rSCAN gives Ge₂Bi₂Se₅ (space group P-3m1) an electron effective mass of 0.17 electron masses.